Computed values

RPBE//r²SCAN+rVV10 gives the reaction O-H* + Si2Cl6 → O-Si(SiCl3)Cl2* + HCl (first ligand exchange; SiCl3 = trichlorosilyl) on a-InGaZnO$_{4}$ with 6.9 OH/nm² (in-plane supercell area 1.16 nm²) (remark: not checked against measurements; one patch of a glass that a learned potential made) an energy change on going from the separated reactants to the separated products of -0.07 eV, a reaction energy at the most stable site found, from separated reactants to separated products of 0.12 eV, a reaction energy ΔE, separated reactants → adsorbed products (before desorption) of 0.18 eV and an energy required to desorb the gaseous product of -0.25 eV.